First-principles data

## GaAl4PN4 [P1]
LMBJ results
conduction-band effective mass: 0.42 m_0

## RbNaCaH4 [I4mm, no. 107]
OFR2 results
conduction-band effective mass: 0.96 m_0

## Mg4STe2Se [Pm, no. 6]
TM results
conduction-band effective mass: 0.24 m_0

## MgAl2HfO6 [R3]
DFT-r2SCAN results
conduction-band effective mass: 0.84 m_0

## CdHgZn4Se2Te4 [C2, no. 5]
DFT-r2SCAN results
conduction-band effective mass: 0.09 m_0

## Zn3STe2 [Cc, no. 9]
optB86b-vdW results
conduction-band effective mass: 0.10 m_0

## BeAlSiP3 [Cc, no. 9]
DFT-PBEsol results
remark: doubtful
conduction-band effective mass: 0.34 m_0

## Zn4SSeTe2 [I-42m, no. 121]
DFT-r2SCAN results
conduction-band effective mass: 0.14 m_0

## BSeF [P3m1, no. 156]
r2SCAN+D3(BJ) results
remark: doubtful
conduction-band effective mass: 0.39 m_0

## TiSi4C5 [I-4, no. 82]
DFT-PBEsol results
conduction-band effective mass: 0.93 m_0

## Na3Hg2In3Te8 [P-4, no. 81]
DFT-HSE06 results
conduction-band effective mass: 0.15 m_0

## Li2Au2SnPbO4 [C2, no. 5]
DFT-HSE06 results
conduction-band effective mass: 0.40 m_0

## Ga6ScAlO12 [R-3]
BEEF-vdW results
conduction-band effective mass: 0.27 m_0

## RbNaO [F-43m]
vdW-DF-cx results
conduction-band effective mass: 0.34 m_0

## PoSe2 [C2/m, no. 12]
r2SCAN+D3(BJ) results
remark: doubtful
conduction-band effective mass: 0.18 m_0

## FrRuCl4F2 [P-1]
DFT-r2SCAN results
remark: not the ground state; doubtful
conduction-band effective mass: 1.34 m_0